Computed values

A sheet of Ba4Zr3SnP4Cl4 was studied in DFT-PBE (remark: doubtful: it includes the strain energy of another functional's geometry), where its ΔE_mix vs. isostructural 2D BaSnPCl and 2D BaZrPCl equals 29.71 meV atom⁻¹.